Computed values

Formula	Symmetry	Case	measured	Theory	Remark	Result
Ba$_2$CaAu$_4$Sn$_3$	P$\bar{4}$m2	recoil-free γ-ray resonance absorption by tin-119	-	r²SCAN	-	mean isomer shift against CaSnO3 or SnO2 1.92 mm/s
BiIrTe	P2$_1$/c	-	-	r²SCAN+rVV10	-	states at the Fermi level per eV per atom of its element (Bi 6s) 0.019; states at the Fermi level per eV per atom of its element (Bi 6p) 0.095; states at the Fermi level per eV per atom of its element (Ir 5d) 0.14; states at the Fermi level per eV per atom of its element (Te 5s) 0.020; states at the Fermi level per eV per atom of its element (Te 5p) 0.096
EuCrAmZrO$_6$	F$\bar{4}$3m	-	-	r²SCAN+U	-	formation energy -3.2 eV/atom
SrIr$_3$Si$_2$	Imma	-	-	r²SCAN	-	colour CIELAB (L*) 70; colour CIELAB (a*) 5; colour CIELAB (b*) -7; colour CIELAB (C*) 9
LiNiZnGa	F-43m	-	-	r²SCAN	-	absorption of a small sphere in water (400 to 700 nm) 20 μm²/μm³; absorption of a small sphere in water (700 to 1350 nm) 4.9 μm²/μm³
RhCu$_2$Au	P4/mmm	-	-	r²SCAN	-	shear modulus 40.0 GPa; Young's modulus 112 GPa; Poisson ratio 0.40; density 13.1 g/cm³; hydrostatic bulk modulus 180 GPa; universal anisotropy index 16
MoAl$_3$	C2/m	-	-	r²SCAN	-	colour CIELAB (L*) 77; colour CIELAB (a*) -1; colour CIELAB (b*) -1; colour CIELAB (C*) 1
Ba$_4$B$_{11}$O$_{20}$F	Cmc2$_1$	-	-	r²SCAN	-	nearest neighbours (B–O) 1.34 Å; nearest neighbours (Ba–F) 2.56 Å; nearest neighbours (Ba–O) 2.64 Å
cadmium monosulfide (CdS)	Pmmn	-	CdS (wurtzite, P63mc): band gap 2.5 eV	HSE	-	calculated band gap 2.2 eV
Mn$_3$Sn$_2$V(PO$_4$)$_6$	R3	-	-	r²SCAN+U	-	mean Bader basin volume (Mn) 9.4 Å³; mean Bader basin volume (Sn) 15.9 Å³; mean Bader basin volume (V) 6.6 Å³; mean Bader basin volume (P) 2.8 Å³; mean Bader basin volume (O) 15.3 Å³
C8H8N2O	P-1	-	-	r²SCAN+rVV10	-	electron density of states mass 2.7 m_e; effective density of conduction states at 300 K 1.1e+20 per cm³; distance to the next conduction band 0.02 eV; hole mass 3.7 m_e; hole density of states mass 4.0 m_e; effective density of valence states at 300 K 2e+20 per cm³
Mg$_5$HfIr$_6$	Cmmm	-	-	r²SCAN	-	width of hyperbolic range 0.00 eV; mean interband ε2 from 800 to 2500 nm 14
CaRh$_6$GeAs$_3$	P$\bar{6}$m2	-	-	r²SCAN	-	reflectance (450 nm) 54 %; reflectance (550 nm) 51 %; reflectance (633 nm) 52 %; reflectance (650 nm) 52 %
ZrTe$_2$S	P2$_1$/m	-	-	r²SCAN+rVV10	metallic, and in good metals electrons carry most of the heat	bulk over shear modulus 1.64; longitudinal sound speed 2.85 km/s; transverse sound speed 1.65 km/s; mean sound speed 1.84 km/s; Debye temperature 181 K; minimum lattice thermal conductivity 0.38 W/(m K)
Ba$_2$In$_3$Ga$_4$Sn	P$\bar{4}$m2	-	-	r²SCAN	-	electrons per atom (filled shells, Ga 4s) 1.2; band centre from the Fermi level (filled shells, Ga 4s) -6.31 eV; electrons per atom (filled shells, Ga 4p) 2.3; band centre from the Fermi level (filled shells, Ga 4p) -3.04 eV; electrons per atom (filled shells, Sn 5s) 1.4; band centre from the Fermi level (filled shells, Sn 5s) -7.19 eV
Y4GaTe3	P2/c	-	-	r²SCAN+rVV10	-	mean Bader basin volume (Y) 17.2 Å³; mean Bader basin volume (Ga) 36.3 Å³; mean Bader basin volume (Te) 40.9 Å³
YCuGa$_3$	I$\bar{4}$m2	-	-	r²SCAN	-	calculated band gap 0.0 eV
Zn$_2$SnSe$_4$	I$\bar{4}$2m	-	-	HSE	-	calculated band gap 1.9 eV
CuAg$_4$	C2/m	-	-	r²SCAN	-	plasma frequency 8.15 eV; rms Fermi velocity 12.5 ×10⁵ m/s; resistivity times mean free path 9.55 ×10⁻¹⁶ Ω m²; lowest plasma frequency 7.84 eV; highest plasma frequency 8.46 eV; resistivity times mean free path along best axis 9.00 ×10⁻¹⁶ Ω m²
ZrNb$_4$	C2/m	-	-	r²SCAN	-	volume 19 Å³/atom
ScPdAg	Cmcm	-	-	r²SCAN	-	quadrupole coupling size (Pd) 68.1 MHz; highest NQR line (Pd) 20.3 MHz; field gradient Vzz (Ag) -7.78 ×10²¹ V/m²; field gradient's asymmetry (Ag) 0.05
GaSnS$_2$	I4/mcm	-	-	r²SCAN	-	mean Bader basin volume (Ga) 13.0 Å³; mean Bader basin volume (Sn) 27.0 Å³; mean Bader basin volume (S) 28.2 Å³
SrSbO$_2$Te	Cmcm	-	-	r²SCAN	-	electrons per atom (filled shells, Te 5s) 1.9; band centre from the valence band top (filled shells, Te 5s) -10.19 eV; electrons per atom (filled shells, Te 5p) 4.6; band centre from the valence band top (filled shells, Te 5p) -1.50 eV
HgNpSnCl6	P312	-	-	HSE	-	calculated least direct gap 1.52 eV
Rb2KNbOF5	I4mm	-	-	r²SCAN	-	electron density of states mass 9.7 m_e; effective density of conduction states at 300 K 7.6e+20 per cm³; distance to the next conduction band of its spin 0.00 eV; distance to the conduction bottom of the other spin 0.09 eV; hole mass 26 m_e; hole density of states mass 14 m_e
Ce3PrPm2N6	C2/m	-	-	r²SCAN	-	net moment without the 4f moments of Pr and Pm 0.00 μB per formula unit
zirconium digermanide (ZrGe$_2$)	Fddd	-	-	r²SCAN	-	states at the Fermi level 0.33 per eV per atom
YCu$_6$Ga$_6$	Immm	-	-	r²SCAN	-	unscreened plasma energy of free electrons 5.61 eV; least unscreened plasma energy over polarisations 5.21 eV; lowest plasmon 14.85 eV; plasmonic quality −ε1/ε2 at 633 nm 0.11; sunlight absorbed by an opaque piece 35 %; daylight through a 10 nm film 17 %
VFe2Co	P4/mmm	-	-	r²SCAN	-	electrons per atom (filled shells, V 3d) 4.0; band centre from the Fermi level (filled shells, V 3d) -2.76 eV; electrons per atom (filled shells, Fe 3d) 6.7; band centre from the Fermi level (filled shells, Fe 3d) -3.42 eV; electrons per atom (filled shells, Co 3d) 7.7; band centre from the Fermi level (filled shells, Co 3d) -3.05 eV
MgTiRuIr	F$\bar{4}$3m	-	-	r²SCAN	-	states at the Fermi level 0.66 per eV per atom
La$_2$Ag$_3$	I4/mmm	-	-	r²SCAN	-	unscreened plasma energy of free electrons 3.77 eV; least unscreened plasma energy over polarisations 3.27 eV; lowest plasmon 10.36 eV; plasmonic quality −ε1/ε2 at 633 nm 0.29; sunlight absorbed by an opaque piece 43 %; daylight through a 10 nm film 32 %
Nb$_3$V$_2$Mo$_3$	Immm	-	-	r²SCAN	-	wavelength (dip in reflectance) 400 nm; reflectance (dip in reflectance) 53 %